Calculated properties

We ran optB86b-vdW on Cs2 S2 Se2 Sr1 Zn2 (space group C2/m) (remark: doubtful: it includes the strain energy of another functional's geometry) and found that its formation energy referenced to the C2/m phases of Cs2SrZn2Se4 and Cs2SrZn2S4 is -8.031 meV/atom.